As₃Be₂Li₂Lu (R3̄m) was studied in r²SCAN+rVV10, where its shear modulus equals 54.1 GPa and its Young's modulus equals 130 GPa.

Within r²SCAN, BeO₄W (F4̄3m) is found to have a shear modulus of 31 GPa and a Young's modulus of 82 GPa.

Within r²SCAN, AgAu (I4₁/amd) is found to have a shear modulus of 28 GPa and a Young's modulus of 78 GPa.

Within PBE, Pt2Sn3 (P63/mmc) is found to have a shear modulus of 30.2 GPa and a Young's modulus of 83 GPa.

Si₄Ti₅W (P4/m) was studied in r²SCAN, where its shear modulus equals 117.8 GPa and its Young's modulus equals 287 GPa.

B₃CuMo₄ (I4/mcm) (no spin) was studied in r²SCAN, where its shear modulus equals 123 GPa and its Young's modulus equals 325 GPa.

Within r²SCAN, Au₃Mn (Pmmn) is found to have a shear modulus of 30 GPa and a Young's modulus of 83 GPa.

Within r²SCAN+rVV10, Ba₃I₂O₅Tb₂ (P4₂/mnm) is found to have a shear modulus of 30 GPa and a Young's modulus of 74 GPa.

CaNi₂Zn₃ (P6/mmm) (no spin) was studied in r²SCAN, where its shear modulus equals 41 GPa and its Young's modulus equals 108 GPa.

Within r²SCAN, Be₃NiRu₂ (P6₃/mmc) is found to have a shear modulus of 131 GPa and a Young's modulus of 329 GPa.

B₁₁Ni₂Ta₂Ti₃ (Imm2) was studied in r²SCAN, where its shear modulus equals 162 GPa and its Young's modulus equals 404 GPa.

Be₂Cu₃Li (C222₁) (no spin) was studied in r²SCAN, where its shear modulus equals 53 GPa and its Young's modulus equals 136 GPa.

Within r²SCAN, Ga₂LaRh₃ (P6/mmm) is found to have a shear modulus of 76 GPa and a Young's modulus of 196 GPa.

Within r²SCAN, Pt₇Sb₄Sm₃ (C2/m) is found to have a shear modulus of 47.8 GPa and a Young's modulus of 128 GPa.

Hg₂P₂S₂W (P3m1) was studied in r²SCAN+rVV10, where its shear modulus equals 21 GPa and its Young's modulus equals 54 GPa.

PdH (Fm-3m) was studied in PBE, where its shear modulus equals 37 GPa and its Young's modulus equals 105 GPa.

Si2B11O10S7 (P-3) was studied in r²SCAN+rVV10, where its shear modulus equals 28 GPa and its Young's modulus equals 70 GPa.

Within r²SCAN, AlCRh₃ (Pm3̄m) is found to have a shear modulus of 95 GPa and a Young's modulus of 253 GPa.

Cs2CeCl6 (P-3m1) was studied in r²SCAN, where its shear modulus equals 7.1 GPa and its Young's modulus equals 18 GPa.

γ-P3N5 (Imm2) was studied in r²SCAN, where its shear modulus equals 112 GPa and its Young's modulus equals 246 GPa.

Eu2(SO4)F2 (C2/c) was studied in r²SCAN+rVV10, where its shear modulus equals 27 GPa and its Young's modulus equals 73 GPa.

Within r²SCAN, C₂NiTa₂ (I4/mmm) is found to have a shear modulus of 172.4 GPa and a Young's modulus of 429 GPa.

B₂Co₃La (P6/mmm) was studied in r²SCAN, where its shear modulus equals 114 GPa and its Young's modulus equals 286 GPa.

O₂RbTm (R3̄m) was studied in PBE, where its shear modulus equals 51 GPa and its Young's modulus equals 127 GPa.